Crystal; Case; Functional; Remark; Result
non-crystalline In–Ga–Zn oxide with [In]:[Ga]:[Zn] = 1:3:2; "O atom (bonded to 2 Ga and 1 Zn; 3.84 Å from the defect) at an O vacancy with one H 3.8 Å away (charge -1; as H on metal; the missing O was bonded to 3 Ga; the metals nearest to the vacant site are Ga at 1.4 Å, In at 2.1 Å, Zn at 2.4 Å, Ga at 3.3 Å and Ga at 3.4 Å)"; DFT-r2SCAN; "not checked against measurements; a learned potential made the glass; metals trap two of the electrons, and in HSE06 such forms are almost never as stable as charge +1; without the cell's charged background, about 0.2 eV higher per unit of positive charge; with the core hole its sign may differ"; "initial-state O 1s binding-energy shift (relative to its element's mean in the defect-free film) 0.62 eV; initial-state O 1s binding-energy shift (relative to the same atom without the defect) -0.01 eV"
Ga adatom on Ru(0001); -; RPBE; the same calculation in r2SCAN+rVV10 missed its lab check on barriers; hopping diffusion barrier in the easiest direction 0.124 eV